First-principles data

| Compound | Symmetry | System | Method | Computed abs(Eg(G0W0) − 0.95 eV) [eV] |
|---|---|---|---|---|
| ordered SnTe₀.₅Se₁.₅ | P-3m1, #164 | start: r²SCAN | derived from G0W0 from r2SCAN | 0.18 |